First-principles data

1T-niobium(IV) selenide, nickel-for-niobium substitution (Ni_Nb), with 11.1% nickel by rev-vdW-DF2 → average DOS within approximately ±0.4 eV of the Fermi level 0.539 states/eV per atom
V10Ge7 [P-31m] by LDA (VWN) → average DOS within approximately ±0.4 eV of the Fermi level 0.827 states/eV per atom
Ti2GaC MAX phase [P63/mmc] by r2SCAN+D3(BJ)-ATM → average DOS within approximately ±0.4 eV of the Fermi level 0.354 states/eV per atom
Ca5Mg4Y [P4/mmm], neutral yttrium vacancy (V_Y), supercell of 40 atoms by r2SCAN+D3(BJ)-ATM → average DOS within approximately ±0.4 eV of the Fermi level 0.946 states/eV per atom
In3AsSb2 [C2/m] by vdW-DF-cx → average DOS within approximately ±0.4 eV of the Fermi level 0.395 states/eV per atom
NbW4CN4 [P3m1] by r2SCAN+D3(BJ)-ATM → average DOS within approximately ±0.4 eV of the Fermi level 0.374 states/eV per atom
Au2AgInSb [P3m1], neutral antimony antisite on the indium site (Sb_In), supercell of 30 atoms by r²SCAN → average DOS within approximately ±0.4 eV of the Fermi level 0.371 states/eV per atom
Hf2Mo3Cr [R-3m] by PBEsol → average DOS within approximately ±0.4 eV of the Fermi level 0.636 states/eV per atom